DFT results

optB88-vdW run on CaCd2 in P63/mmc, W substituting for Ca, 1 in 12 (remark: doubtful: it includes the strain energy of another functional's geometry) finished: substitutional energy = 5.09 eV
DFT (PBEsol) run on Mg2Pt9Sn in P4/mmm, neutral Pt vacancy (site 3 of 4), 24-atom cell finished: density of states within about 0.4 eV of the Fermi energy = 0.706 states/eV per atom